Q: What does SG4 give for Mg5S4Te (I-4m2) (-1% biaxial strain in the (001) plane)?
A: The volume is 24.2 Å³ per atom.

Q: What does DFT-PBEsol give for Mo2ReTe8Ti (Pmm2)?
A: The magnetic moment per atom is 0.00 μB per atom.

Q: What does DFT-HSE06 give for BaS2Sc2Se2 (Cccm)?
A: The computed electronic band gap is 3.33 eV.

Task: estimate the r2SCAN+D3(BJ) result for Ag2Br6Te (R-3).
Answer: computed min. direct gap 2.219 eV

Q: What does DFT-PBEsol give for Na4P2Zn (R-3m)?
A: The Debye temperature from elastic constants is 282.6 K.

Q: What does PET-OMat-S (machine-learned potential) give for BaCd5 (P6/mmm)?
A: The lowest optical-branch frequency at the BZ center (negative for an imaginary mode) is 18.00 cm-1.

Q: What does HISS give for Al2GaV3Zn6 (C2/m)?
A: The density of electronic states g(E) within roughly 0.4 eV on either side of the Fermi level is 0.211 states/eV per atom.

Q: What does DFT-PBEsol give for Br2Cl2Rb2Zn (I4/mmm)?
A: The computed electronic band gap is 2.82 eV.